Simulation summary

SrCaHf2O6 (I-42m)
functional: HSE06@PBE
calculated band gap: 6.03 eV

PtPdS2 (R3m, No. 160)
functional: LDA
calculated band gap: 0.00 eV

ZnCd2MgTe4 (Pm, No. 6), P = 3 GPa
functional: PBE0@PBE
calculated band gap: 2.68 eV

PdPt3Ge2Si2 (Pm, No. 6), P = 2 GPa
functional: revTPSS
calculated band gap: 0.00 eV

ordered In0.2Ga0.8 (P4/nbm, No. 125)
functional: PBEsol
calculated band gap: 0.00 eV

Ge6SiC5 (Cm, No. 8), P = 12 GPa
functional: r2SCAN
calculated band gap: 0.00 eV

As2Te3 (arsenic telluride), 2D slab, under an in-plane biaxial strain of +1.6%
functional: PBE+D3
calculated band gap: 0.53 eV

AlIn2Sb3 (I-4m2, No. 119), at the lattice parameters of Ga2AlSb3
functional: HSE06@PBE
calculated band gap: 1.47 eV

NbAlMg4O8 (I-4, No. 82), [001]–[100] shear strain: +3.38%
functional: PBE
calculated band gap: 3.54 eV

ordered W0.5Mo0.5N (P-3m1, No. 164), +1.5% [0001] uniaxial strain
functional: PW91
calculated band gap: 0.00 eV

BaSnO3 (barium stannate) (Imma, No. 74), +1.6% [001] uniaxial strain
functional: rSCAN
calculated band gap: 1.56 eV
lab value: unstrained BaSnO3 (perovskite, Pm-3m): band gap 3.1 eV

HfZrSnO6 (P3m1), at 15 GPa
functional: PBE
calculated band gap: 3.05 eV

SbB7N8 (P-6m2, No. 187)
functional: r²SCAN+SOC
calculated band gap: 0.00 eV

PbAs2S2Te2 (R3m, No. 160)
functional: LDA
calculated band gap: 0.00 eV

ordered W0.5Mo0.5Se2, 2D slab
functional: HSEsol
remark: doubtful: the step to a band edge, which was taken from another method's bands, may not hold here
calculated band gap: 0.32 eV

LuAlO3 (LuAP) (P6_3/mmc, No. 194), under biaxial strain of -1.5% in the (10-10) plane, other dimensions fixed
functional: HSE06@PBE
calculated band gap: 5.69 eV

Si2P2O (Cmc2_1, No. 36), under biaxial strain of +2% in the (001) plane, other dimensions fixed
functional: PBE+D4
remark: doubtful: the k-points may have missed a band edge, or a crossing of bands
calculated band gap: 1.40 eV

TlAsI4 (Cmmm, No. 65)
functional: revPBE+D3(BJ)
calculated band gap: 0.37 eV

Zn4GeSi3N8 (P-4, No. 81), under biaxial strain of +1.6% in the (110) plane, other dimensions fixed
functional: mBJ
calculated band gap: 3.66 eV

Sn2InKO6 (I-42m, No. 121), P = 4 GPa
functional: PBEsol
remark: doubtful: the gap is so narrow that the bands may be crossed or inverted
calculated band gap: 0.02 eV

ordered K1.5Rb0.5O (Pn-3m, No. 224), P = 4 GPa
functional: PBEsol
calculated band gap: 1.99 eV

ordered Ta0.75Nb0.25N (C2/c, No. 15)
functional: PBE
calculated band gap: 0.00 eV

SnWTe4 (P3m1, No. 156), P = 4.5 GPa
functional: WC+SOC
calculated band gap: 0.00 eV

InKP2S7 (C2, No. 5), -2.25% biaxial strain parallel to (001)
functional: HSE06@PBE
calculated band gap: 2.95 eV

Sc4SiOCl4, 2D slab
functional: PBE
calculated band gap: 0.00 eV

Pb2AsVO6 (Amm2)
functional: HSEsol
calculated band gap: 2.05 eV

Ba2MgBr6 (P-3m1)
functional: r²SCANh
calculated band gap: 3.92 eV

W3Mo (Pm-3m)
functional: r2SCAN
calculated band gap: 0.00 eV

CdB2ZrO6 (R-3)
functional: HSE06@PBE
calculated band gap: 5.50 eV

NbGe (Fm-3m)
functional: LDA
calculated band gap: 0.00 eV

CdMg2AsP (Pmm2, No. 25), -1.2% [010] uniaxial strain
functional: PBEsol
calculated band gap: 0.00 eV

SnSiO4 (P-3m1)
functional: LDA
calculated band gap: 1.88 eV